Computed values

When a (201)-oriented HfZr2 surface [Cmcm] is calculated with r²SCAN, the surface energy is 2.02 J/m2.

We ran r2SCAN+rVV10 on a (22-1)-oriented Li9MgIrPd7In6 surface [P2] and found that its surface energy is 1.15 J/m2.

When the (110) surface of Li3IrPd4Zn4In4 [Fm-3m] is calculated with r2SCAN+rVV10, the surface energy is 1.18 J/m2.

We ran r2SCAN+rVV10 on a (111)-oriented Ba2ZnSe3 surface [Pnma] and found that its surface energy is 0.64 J/m2.

When a (130)-oriented YCdAsSe surface [C2/m] is calculated with r2SCAN+rVV10, the surface energy is 0.73 J/m2.

When the (101) surface of Ta4Co6Rh5Ir [I-4m2] is calculated with r²SCAN, the surface energy is 2.66 J/m2.

We ran r²SCAN on the (22-1) surface of ScTi5N4 [P-1] and found that its surface energy is 1.71 J/m2.

We ran r²SCAN on a (111)-oriented TiFeCo2 surface [P4/mmm] and found that its surface energy is 2.31 J/m2.

We ran r2SCAN+U on the (10-2) surface of Li2FeAlO4 [Pc] and found that its surface energy is 1.42 J/m2.

When a (211)-oriented ZrCu2Zn surface [Fm-3m] is calculated with r²SCAN, the surface energy is 1.85 J/m2.

When a (001)-oriented Co2As2TeSe surface [P2_1] (no spin) is calculated with r2SCAN+rVV10, the surface energy is 1.12 J/m2.

When a (010)-oriented Sc3SeS2 surface [Immm] is calculated with r²SCAN, the surface energy is 0.50 J/m2.

We ran r²SCAN on a (10-12)-oriented Ta4Si3N8 surface [P6_3/mmc] and found that its surface energy is 1.83 J/m2.

When a (311)-oriented Li5RhPd4In6 surface [F-43m] is calculated with r2SCAN+rVV10, the surface energy is 1.13 J/m2.

We ran r2SCAN+rVV10 on the (100) surface of IrSb2 [Pa-3] and found that its surface energy is 1.14 J/m2.

We ran r2SCAN+rVV10 on a (111)-oriented CsCl-type tin monotelluride surface and found that its surface energy is 0.11 J/m2.

When a (001)-oriented iron rhodium surface [P4/nmm] is calculated with r²SCAN, the surface energy is 1.92 J/m2.

We ran r²SCAN on a (100)-oriented Ba3GeO5 surface [I4/mcm] and found that its surface energy is 0.79 J/m2.

We ran r²SCAN on a (11-1)-oriented Y5Bi2InS12 surface [C2/c] and found that its surface energy is 0.44 J/m2.

When a (511)-oriented calcium peroxide surface [Pa-3] is calculated with r²SCAN (remark: may be polar), the surface energy is 0.94 J/m2.

We ran r2SCAN+rVV10 on a (120)-oriented CuAu2TaTe4 surface [Pma2] and found that its surface energy is 0.58 J/m2.

When a (010)-oriented Ni12Pt12Si22BAs surface [P1] (no spin) is calculated with r²SCAN, the surface energy is 1.58 J/m2.

When a (21-30)-oriented LaNiAl surface [P-62m] (no spin) is calculated with r²SCAN, the surface energy is 1.17 J/m2.

We ran r²SCAN on a (001)-oriented MoAs2S surface [P-1] and found that its surface energy is 0.50 J/m2.

When the (10-12) surface of NdAgCl4 [P3] is calculated with r2SCAN+rVV10, the surface energy is 0.45 J/m2.

When a (10-11)-oriented Hf3Pt2CuInGe2 surface [P3m1] is calculated with r²SCAN (remark: may be polar), the surface energy is 1.77 J/m2.

When a (110)-oriented Mg4Ag3Tl surface [P4/mmm] is calculated with r²SCAN, the surface energy is 0.78 J/m2.

We ran r²SCAN on a (001)-oriented CaScAl surface [I4/mmm] and found that its surface energy is 0.45 J/m2.

We ran r2SCAN+rVV10 on the (201) surface of Ba3PbO5 [P4/ncc] (remark: perhaps lowered by a distortion) and found that its surface energy is 0.79 J/m2.

We ran r²SCAN on the (101) surface of TiTa3Si2 [F222] and found that its surface energy is 2.59 J/m2.

We ran r2SCAN+rVV10 on the (131) surface of InI [Cmcm] and found that its surface energy is 0.25 J/m2.

We ran r²SCAN on a (11-20)-oriented thallic sulfide surface [P3m1] and found that its surface energy is 0.35 J/m2.